Calculated properties

gas-phase dissociation GeEtCl → GeEt + Cl by ωB97M-V//ωB97X-D3(BJ) (remark: not checked against measurements) → bond dissociation energy (BDE) at 0 K 4.18 eV
platinum (Pt) (Fm$\bar{3}$m, #225), Sn substituting for Pt at the (111) coherent twin boundary by r²SCAN (remark: this method missed its lab check) → change in fault energy per 1% of sites, estimated for a dilute random solid solution -2.7 mJ/m²
amorphous InZnO_x (In/Zn = 1/2), O atom (bonded to 1 In and 3 Zn; 3.85 Å from the defect) at an O vacancy holding two H (charge +2; as one H on metal and a hydroxyl; the missing O was bonded to 2 In and 2 Zn; nearest metals Zn at 2.0 Å, In at 2.1 Å, In at 2.6 Å, Zn at 3.0 Å and Zn at 3.0 Å) by HSE06 on r2SCAN geometries (remark: such values missed their lab check; a learned potential made the glass) → NQCC C_Q for ¹⁷O 3.24 MHz
the product complex of the gas-phase ligand exchange AlF3 + AlI3 → AlF2I + AlFI2, singlet by ωB97X-D3(BJ) → r_Al–F (bond formed during the reaction) 1.82 Å, Mayer bond order of the new Al–F bond made by the reaction 0.60
pristine Cu(111), 0.88 nm² cell by r2SCAN+rVV10 → work function Φ 4.93 eV
isolated neutral Sc–In atom pair, lowest electronic state found, positive if the In end is positive by scalar-relativistic r2SCAN → dipole moment at a separation of 0.7 Å -2.86 D, dipole moment at a separation of 0.8 Å -2.49 D, dipole moment at a separation of 0.9 Å -2.83 D, dipole moment at a separation of 1 Å -3.55 D, dipole moment at a separation of 1.1 Å -4.27 D, dipole moment at a separation of 1.2 Å -4.76 D
polar orthorhombic Hf$_{0.5}$Zr$_{0.5}$O$_2$ (space group Pca2_1) with 6.25% of the cations replaced by Lu and 6.25% by Ta, stress-free, one quasi-random Hf14Zr14Lu2Ta2O64 cell by HSE06 → average clamped static dielectric constant 23.0, ε$_{11}$^S (static, a = long axis) 20.0, κ along b (static, fixed strain) 25.2, static dielectric constant along the polar c axis at fixed strain 23.9
SiH3(NEt2) adsorbed on a free monolayer of MoS2, coverage 0.72 per nm², intact by r2SCAN+rVV10 (remark: not checked against measurements) → adsorption energy (negative if bound) -0.51 eV
alpha-quartz silicon dioxide, $\mathrm{C_{O}}$–$\mathrm{Ge_{Si}}$ pair, charge 0, spin 1, about C1 symmetry, nucleus: O with 2 Si at 1.61 Å, 3.22 Å from the atom with the most spin by r2SCAN on HSE06 geometries (remark: in a test radical the isotropic part was over 25% off the all-electron value) → Fermi contact hyperfine coupling a$_{iso}$ of ¹⁷O -3.91 MHz, oxygen-17 anisotropic hyperfine constant b, defined by A∥ = a + 2b -1.08 MHz
Mg-Ti co-doped wurtzite GaN with 12.5% Mg and 12.5% Ti on the cation sites, stress-free, one quasi-random Ga36Mg6Ti6N48 cell, uniform polarization reversal through the layered hexagonal structure by PBEsol (remark: not checked against measurements) → ΔE$_{sw}$ (switching barrier) 274.2 meV per formula unit, ΔE between final and initial polarization states, E$_{final}$ − E$_{initial}$, with dopants kept on their original sites -0.6 meV per formula unit, half of the polarisation reversal 2P_s along the c-axis 128.7 μC cm⁻²
O-vacancy defect in amorphous InGaZnO$_4$, Fermi level at the conduction band minimum, against ½O2 by r²SCAN (remark: a learned potential made the glass; not checked against measurements) → standard deviation over samples of the lowest formation energy plus long-range migration barrier, charge +2 0.22 eV
amorphous InGaO_x (In/Ga = 1/5), O atom (bonded to 3 Ga; 3.66 Å from the defect) at interstitial H (charge -1; as a hydroxyl; nearest metals Ga at 2.5 Å, In at 2.6 Å, Ga at 2.7 Å, Ga at 3.0 Å and Ga at 3.1 Å) by LAK on r2SCAN geometries (remark: such values missed their lab check; a learned potential made the glass; metals trap two of the electrons, and in HSE06 such forms are almost never as stable as charge +1) → NQCC C_Q for ¹⁷O 4.03 MHz
second transition state in the aqueous cleavage of the Si-O bond of Si(OSi(OH)3)2(OH)-OSi(OH)3 (a cluster model of SiO2) by HF with H3O⁺, 3 further explicit waters, etchant at 1 mol/L, its parts already together, associative path; at this point: Si-O breaks and H transfer by B3LYP-D4/C-PCM → Si-O bond distance (bond to the leaving group) 1.869 Å, abs(ν$_{imag}$) 272 1/cm
O in place of one Ni atom 3.8 Å below the Si-terminated NiSi2(111) surface, O relaxes off the site by r2SCAN+rVV10 on rescaled rev-vdW-DF2 geometries (remark: the same calculation in rev-vdW-DF2 missed its lab check on pure metals) → substitution energy with O referenced to gas-phase H$_2$O minus H$_2$ and Ni to ferromagnetic bulk Ni 2.60 eV
m-hafnium dioxide, $\mathrm{S_{O}}$ center, on the 4e site with 3 Hf + 1 O neighbours at a mean 2.19 Å by DD-RSH-CAM (remark: a further charge may be stable) → max. stable charge state q 6 e, lowest thermodynamically stable charge state -2 e
MoOCl$_4$(ads) → MoOCl$_3$(ads) + Cl(ads) on Mo(321) at an O precoverage of 10.8 nm⁻², 1.11 nm² cell by harmonic transition-state theory on optB88-vdW//rev-vdW-DF2 (remark: the same calculation in rev-vdW-DF2 missed its lab check on clean surfaces' barriers; the barrier may be too high, as the path starts above the reactants' lowest state; the layer rearranges into a higher form than its reference, and a lower one may exist; may be too fast, as any rise to the separated fragments isn't counted) → log10 of the reactive sticking coefficient at 300 °C, neglecting site blocking by the layer 0.0